Calculated properties

At the r2SCAN level, CoAlVO4 in Imma, No. 74 shows a density of 4.76 g/cm³ and a cohesive energy of 5.95 eV/atom.
At the r2SCAN+rVV10 level, CaLaAs in I4/mmm shows a density of 5.07 g/cm³, an energy above competing phases of 62 meV/atom, a cohesive energy of 4.33 eV/atom and a states at Fermi level of 0.44 per eV per atom.
At the r2SCAN+D4 level, LuSBr in Pmmn shows a density of 5.63 g/cm³ and an energy above competing phases of -15 meV/atom. Experimentally, it has a density of 5.67 g/cm³ (FeOCl type, X-ray density).
According to r2SCAN+U, KCoF5 in P4/m has a density of 3.13 g/cm³.
At the r2SCAN+rVV10 level, Ac3ThPSe5 in Pmn2_1, No. 31 shows a density of 7.59 g/cm³, an energy above competing phases of 55 meV/atom and a cohesive energy of 5.68 eV/atom.
According to PBE, La2Cu9Al8 in R-3m, No. 166 has a density of 5.92 g/cm³, an energy above competing phases of 4 meV/atom, a cohesive energy of 3.91 eV/atom and a states at Fermi level of 0.34 per eV per atom.
At the r2SCAN+rVV10 level, RbLaS2 in R-3m, No. 166 shows a density of 3.95 g/cm³, an energy above competing phases of -144 meV/atom and a cohesive energy of 4.99 eV/atom.
According to r2SCAN, BeB2Se4 in I-4, No. 82 has a density of 4.82 g/cm³, an energy above competing phases of 28 meV/atom and a cohesive energy of 4.12 eV/atom.